formula  method  remark  0 K thermochemical limit for the reaction [eV]
the gas-phase dissociative ionization e⁻ + SiF3(SMe) → SiF3⁺ + SMe + 2 e⁻  PBE0-D3(BJ)//ωB97X-D3(BJ)  not checked against measurements  13.11